According to harmonic transition-state theory on optB88-vdW//rev-vdW-DF2, the reaction C6H6* → cyclo[CCHCHCHCHCH]* + H* on Ru(10-15) (remark: the same calculation in rev-vdW-DF2 missed its lab check on barriers) has a log10 of the forward rate coefficient in s⁻¹ at 200 °C of 8.1, a log10 of the forward rate coefficient in s⁻¹ at 300 °C of 8.9, a log10 of the forward rate coefficient in s⁻¹ at 400 °C of 9.4, a log10 of the reverse rate coefficient in s⁻¹ per surface site at 300 °C, for unit coverages of the reacting species of 6.8 and a log10 γ at 300 °C, γ = reaction probability per gas-surface collision of 0.0.